Computed values

dissociation of adsorbed HCOOH into adsorbed HCOO and H on O-precovered Ru(0001) (5.9 O atoms per nm²), slab cell with a surface area of 1.02 nm²
functional: rev-vdW-DF2
remark: this method missed its lab check on clean surfaces' barriers
Ea from the adsorbed reactant: 0.56 eV
Ea,rev (from separately adsorbed products): 1.02 eV
transition-state energy relative to that on the clean surface, both referenced to the gas phase: 0.09 eV